Calculated properties

At the GGA-PBEsol level, Cu2CoSnS4 (copper cobalt tin sulphide) [#42] shows a lattice constant a of 7.535 Å, a lattice constant b of 7.567 Å, a lattice constant c of 10.49 Å, a density of 4.807 g/cm³ and a mean distance to the nearest neighbour of 2.254 Å. Experiment gives Cu2CoSnS4 (tetragonal, I-42m) a density of 4.577 g/cm³ (calculated from lattice parameters, X-ray).